Simulation summary

antiparallel bilayer of WSe2 in AbA CbC stacking, stacking listed bottom to top, anions in uppercase; rev-vdW-DF2 (remark: not checked against measurements); interlayer shear mode of rigid layers: 10.0 cm-1; interlayer breathing mode of rigid layers: 23.2 cm-1